Simulation summary

When the reaction Ge-O + NH3 → Ge-NH2 + H-O of one molecule with one Ge-O bond in amorphous GeO2 (at one 1.76 Å bond picked as typical, with the attacked Ge bonded to O at 1.76, O at 1.76, O at 1.76 and O at 1.77 Å, and the leaving O to 2 Ge at an angle of 126° to the bond) is calculated with r²SCAN+rVV10 (remark: not checked against measurements; a learned potential made the glass; other bonds change too; includes a lasting rearrangement of the glass), the energy of the molecule beside the bond before it reacts (relative to the free gas and the empty glass) is -1.14 eV.